Simulation summary

[DFT-r2SCAN] a Σ9(221) grain boundary in Cu with O in hole 2, in a 2-fold cell: excess volume = 0.436 angstrom, specific GB resistivity γ = 0.539 fΩ m²
[DFT-r2SCAN] a (20-21) grain boundary in Ru with C in hole 1 and C in hole 2: excess volume = 0.453 angstrom, specific GB resistivity γ = 0.939 fΩ m²
[DFT-r2SCAN] a (20-21) grain boundary in Ru with S in hole 1 and O in hole 3: excess volume = 0.841 angstrom, specific GB resistivity γ = 0.897 fΩ m²
[DFT-r2SCAN] Σ3(112) W GB with H inserted in cavity 3: excess volume = 0.185 angstrom, specific GB resistivity γ = 1.038 fΩ m²
[DFT-r2SCAN] Σ11(332) grain boundary in W with S at interstitial site 2 and O at interstitial site 3: excess volume = 0.911 angstrom, specific GB resistivity γ = 1.776 fΩ m²
[DFT-r2SCAN] molybdenum Σ11(113) boundary hosting sulfur in interstitial void no. 1: excess volume = 0.631 angstrom, specific GB resistivity γ = 1.132 fΩ m²
[DFT-r2SCAN] Ru (10-13) GB + O interstitial (site #1): excess volume = 0.447 angstrom, specific GB resistivity γ = 0.588 fΩ m²
[DFT-r2SCAN] Σ9(114) grain boundary in Cu with C in hole 1 and O in hole 2 and O in hole 3 and C for its roomy atom: excess volume = 1.51 angstrom, specific GB resistivity γ = 2.177 fΩ m²